DFT results

Calculations on α-Ga2O3 (R-3c) with Nb on 6.25% of the Ga sites (2.6×10²¹ cm⁻³) (periodic array of neutral dopants, at the undoped r2SCAN lattice, no spin-orbit coupling) with TASK on r2SCAN geometries (remark: not checked against measurements) yield a mean energy of the majority-spin Nb d level in the conduction band relative to the VBM of 5.43 eV, a bottom of the Nb d level in the majority-spin channel of the conduction band, relative to the valence band maximum of 5.35 eV, a top of the Nb d level in the majority-spin channel of the conduction band above the valence band maximum of 5.55 eV, a filling of the majority-spin Nb d level in the conduction band of 0.0 % and a share on Nb of the majority-spin Nb d level in the conduction band of 78 %.

With r2SCAN on HSE06 geometries, we obtain for a C(N)-C(N) pair in c-boron nitride (charge -1, spin 1/2, about C2v symmetry, nucleus: C with 4 B at 1.56 to 1.62 Å, part of the defect and with the most spin, mean of 2 alike) (remark: in a test radical the isotropic part was over 25% off the all-electron value) a ¹³C isotropic hyperfine parameter a_iso of 46.5 MHz and a dipolar ¹³C hyperfine coupling constant T (A∥ = a_iso + 2T) of 30.6 MHz.

With RPBE//r2SCAN+rVV10, we obtain for the etch step CH3F(g) → CH3 (on 1 O) + F (on 1 Al) (CH3F breaking its C-F bond) on clean α-Al2O3(1-102) surface (1.22 nm² surface cell) (remark: not checked against measurements) an energy change on adsorption of the intact reactant (negative if bound) of -0.17 eV and a reaction energy from separated reactants to product of -0.94 eV.

With r2SCAN ΔSCF, we obtain for a Ga(Al)-V(Al) pair in wurtzite aluminum nitride (P6_3mc, hexagonal) (charge -3, atom: Ga with 4 N at 1.85 to 2.00 Å, part of the defect) (remark: such values missed their lab check, which had only other elements) a ΔE_B(Ga 2p) relative to Ga_Al (q = 0) of -1.69 eV, an initial-state Ga 2p binding-energy shift with respect to the Ga_Al defect with charge 0 of -1.68 eV and a final-state component of the Ga 2p CLS (vs. Ga_Al with q = 0) of -0.01 eV.